Ca2NH [R-3m] by HISS => calculated band gap E$_g$ 3.41 eV
HgZn4S3Te2 [Cm], (010) surface, 4.1 Å film by HISS => calculated band gap E$_g$ 3.51 eV
ordered Mg$_{0.5}$Cd$_{0.5}$O [Pmmn, No. 59], (010) surface, 4.5 Å film by HSE06 => calculated band gap E$_g$ 2.69 eV
In$_6$AsP$_5$ [P31m, No. 157] by HSE06 => calculated band gap E$_g$ 1.29 eV